DFT results

[r2SCAN+rVV10] a free-standing (111) film of 5 cation layers cut from polar orthorhombic (Pca21) ZrO2, polar axis c, with 1 × (O replaced by N on the positive face and O replaced by F on the negative face) per 46 Å² cell (remark: not checked against measurements): average M–O_2c bond length on the positive polar face = 2.05 Å, average Bader charge of 2-fold coordinated O on the positive polar surface = -1.31 e, average M–O_3c bond length on the positive polar face = 2.16 Å, average Bader charge of 3-fold coordinated O on the positive polar surface = -1.35 e, average M–O_4c bond length on the positive polar face = 2.18 Å, average Bader charge of 4-fold coordinated O on the positive polar surface = -1.36 e
[r2SCAN+rVV10] slab model of the orthorhombic Pca21 Hf₀.₅Zr₀.₅O₂ (011) surface (free-standing, 8 cation layers), polar axis c, Hf and Zr in alternate planes, with 2 × (OH⁻ added on the positive face and H⁺ added on the negative face) per 37 Å² cell (remark: not checked against measurements): mean bond distance from O to its 2 nearest-neighbor cations at the surface the polarization points away from = 2.04 Å, avg. O Bader charge (bound to 2 cations, negative polar face) = -1.30 e, mean bond distance from O to its 3 nearest-neighbor cations at the surface the polarization points away from = 2.14 Å, avg. O Bader charge (bound to 3 cations, negative polar face) = -1.32 e, mean bond distance to the cations for 2-coordinate OH on the negatively polarised face = 2.21 Å, mean atoms-in-molecules (AIM) charge of OH shared by 2 cations on the negatively poled face = -0.73 e
[r2SCAN+rVV10] unsupported (011) thin film of polar orthorhombic HfO₂ (space group Pmn21) with a thickness of 5 metal-atom layers, indexed on a 3.4 × 5.1 × 3.8 Å cell, bare, faces named by its polarization as cut (remark: not checked against measurements; the film left that phase as it relaxed, and what it became depends on the search): mean bond distance from O to its 2 nearest-neighbor cations at the surface the polarization points away from = 1.98 Å, avg. O Bader charge (bound to 2 cations, negative polar face) = -1.22 e, mean bond distance from O to its 3 nearest-neighbor cations at the surface the polarization points away from = 2.13 Å, avg. O Bader charge (bound to 3 cations, negative polar face) = -1.33 e, mean bond distance from O to its 4 nearest-neighbor cations at the surface the polarization points away from = 2.19 Å, avg. O Bader charge (bound to 4 cations, negative polar face) = -1.35 e
[r2SCAN+rVV10] a free-standing (010) film of 3 cation layers cut from β (C2/m) Ga2O3, indexed on a 12.2 × 3.0 × 5.8 Å cell, bare (remark: not checked against measurements; the film left that phase as it relaxed, and what it became depends on the search): mean surface M–(μ_2-O) bond distance = 1.79 Å, average Bader charge of 2-fold coordinated surface O = -1.23 e, mean surface M–(μ_3-O) bond distance = 1.92 Å, average Bader charge of 3-fold coordinated surface O = -1.28 e, mean surface M–(μ_4-O) bond distance = 2.05 Å, average Bader charge of 4-fold coordinated surface O = -1.32 e